r2SCAN predicts that PbSi7 [Cmm2] has a density of states within about 0.2 eV of the Fermi energy of 0.067 states/eV per atom.